{"formula": "rhombohedral Y4Ru2CuZn", "sg": "R-3m", "xc": "r²SCAN", "average interband contribution to Im(ε) in the 800–2500 nm range": 28}
{"formula": "rhombohedral RhPd3Pt3", "sg": "R-3", "xc": "r²SCAN", "Rh local moment [μB]": 1.24, "Pd local moment [μB]": 0.38, "Pt local moment [μB]": 0.45}
{"formula": "orthorhombic Ni3Zn2Ge", "sg": "Cmmm", "xc": "r²SCAN", "calculated band gap [eV]": 0.00}
{"formula": "monoclinic Y4NBr3Cl2", "sg": "C2/m", "xc": "r2SCAN+rVV10", "ε_2^inter(0.5 eV)": 1.4, "ε_2^inter(0.75 eV)": 0.87, "ε_2^inter(1 eV)": 2.1, "ε_2^inter(1.25 eV)": 6.2, "ε_2^inter(1.5 eV)": 16, "ε_2^inter(2 eV)": 5.7}
{"formula": "orthorhombic La2PS", "sg": "Pmmn", "xc": "r2SCAN+rVV10", "ε_2^inter(3 eV)": 5.2, "ε_2^inter(5 eV)": 6.8}
{"formula": "orthorhombic calcium hydrogen difluoride (Ca(HF2)2)", "sg": "Fddd", "xc": "r2SCAN shifted to the HSE06 gap", "static refractive index n(0)": 1.40, "high-frequency dielectric constant ε_∞": 1.96, "index of refraction n for 589 nm light": 1.40, "long-wavelength birefringence": 0.057, "birefringence (λ = 589 nm)": 0.058, "Abbe number V_d": 120}
{"formula": "cubic Sc3Rh4Ga8", "sg": "Fm-3m", "xc": "r²SCAN", "reflectance dip wavelength [nm]": 400, "reflectance at the local minimum of the reflection spectrum [%]": 38}
{"formula": "monoclinic C4H8Br2CdN8", "sg": "P2_1/c", "xc": "r2SCAN+rVV10", "EFG tensor eigenvalue V_zz for Cd [×10²¹ V/m²]": -5.86, "asymmetry parameter of the electric field gradient at Cd": 0.21, "EFG tensor eigenvalue V_zz for Br [×10²¹ V/m²]": -13.6, "asymmetry parameter of the electric field gradient at Br": 0.29, "magnitude of the Br quadrupole coupling constant [MHz]": 101, "Br NQR frequency ν_NQR (highest line) [MHz]": 51.4}